Computed values

Calculations on a surface Pd atom (bonded to 9 Pd, and to Cl of the adsorbate; level with the adsorbate-free surface's top heavy atom; one of 6 alike) beside reacted Cl2 (split into 2 × Cl (on Pd)) on clean Pd(111) (adsorbate coverage of 0.95 per nm²) with r2SCAN on r2SCAN+rVV10 geometries (remark: other products may be lower) yield a ground-state QTAIM charge of Pd of 0.09 e, a final-state Bader charge of Pd, including the core-hole charge of 0.25 e and a spread of the Pd 3d5/2 initial-state shifts across like atoms (highest minus lowest) of 0.11 eV.

Calculations on the point defect Pd_Ti in TiSi (Pnma) with DFT-r2SCAN yield a Bader charge on Pd of -0.52 e, a local magnetic moment on Pd of 0 Bohr magnetons, a relaxation volume of 0.8 Å³, a closest Pd-Si contact of 2.50 Å and a closest Pd-Ti contact of 3.16 Å.